Calculated properties

NbInF₈ (I4/m, No. 87)
functional: r²SCAN+rVV10
ρ: 2.67 g cm⁻³
cohesive energy: 4.60 eV/atom

Bi₁₂Rh₃V (R3̄, No. 148)
functional: r²SCAN+rVV10
shear elastic modulus: 30 GPa
E: 79 GPa

In₂BeGeSb₄ (I4̄, No. 82)
functional: r²SCAN
average volume per atom: 29.9 Å³ per atom

Sc₂MnBaS₅ (Pnma, No. 62)
functional: r²SCAN
average volume per atom: 22.4 Å³ per atom

Cu2Au5Al (Pbam)
functional: r²SCAN
E_form: -0.15 eV/atom

GaCo₈Mn₈Ti₁₅ (F4̄3m, No. 216), double counting: fixed, bands: pbesol, kelvin: 600
functional: PBEsol+DMFT at 600 K with a fixed double counting, paramagnetic
gap in the paramagnetic DMFT spectral function: 0.0 eV
m*/m_DFT from DMFT: 1.26
γ per formula unit (DMFT): 18.9 mJ/(mol K²)
long-time local moment from DMFT: 0.13 μ_B
largest instantaneous local magnetic moment along one axis from DMFT: 1.81 μ_B

Ru₂Co (P3̄m1, No. 164), double counting: fixed, bands: pbesol, kelvin: 600
functional: PBEsol+DMFT at 600 K with a fixed double counting
magnetic-ion contribution to the states at the poorer edge of the DMFT gap (0 if there is no gap or a wide band sets it): 0.00 %

Y₇Ge (P2₁/c, No. 14)
functional: r²SCAN
average volume per atom: 31.5 Å³ per atom